Simulation summary

Calculations on the etch step (*O)2Si(OH)2 + HCl(g) + H2O(g) → (*O)2SiCl(OH) + H2O(g) + H2O(g) (HCl replacing OH, with H2O as the proton's relay) on α-quartz SiO2(0001) with a geminal silanol density of 9.7 × 10^14 OH/cm² (1.44 nm² cell) with r2SCAN+rVV10 (remark: not checked against measurements; a proton is already shared or passed in the adsorbed state) yield a joint adsorption energy of both molecules prior to reaction, with negative values for bound states of -0.99 eV.